Simulation summary

Task: estimate the DFT (PBEsol) result for thortveitite (Sc2Si2O7) [C2/m].
Answer: mean clamped-ion dielectric constant 3.597 and directionally averaged long-wavelength refractive index 1.897
In the lab, it shows a refractive index of 1.785 (at 589 nm, middle principal value).